Simulation summary

According to rev-vdW-DF2, the reaction Cu(CH3CH(CH2)CH3)* → Cu(CH3C(CH2)CH3)* + H* on Al-terminated θ-CuAl2(001) (remark: the barrier may be too low, as DFT didn't follow the whole path) has a carbon-hydrogen distance in the activated complex (bond being broken) of 1.49 Å, an imaginary frequency of the transition state (magnitude, rigid slab) of 855 cm^-1, a net Bader charge on the adsorbate in the activated complex of -0.83 e and a ZPE correction to Ea,fwd of -0.14 eV. At the rev-vdW-DF2 level, the reaction Rh(EtCp)(chd)* → Rh(cyclo[C(CHCH3)CHCHCHCH])(chd)* + H* on Rh(111) (chd: 1,3-cyclohexadiene) shows a carbon-hydrogen distance in the activated complex (bond being broken) of 1.43 Å, an imaginary frequency of the transition state (magnitude, rigid slab) of 814 cm^-1, a net Bader charge on the adsorbate in the activated complex of 0.16 e and a ZPE correction to Ea,fwd of -0.14 eV.